Computed values

Task: estimate the r2SCAN result for Cu2Ta4O11 (space group C2/c).
Answer: volume 12 Å³ per atom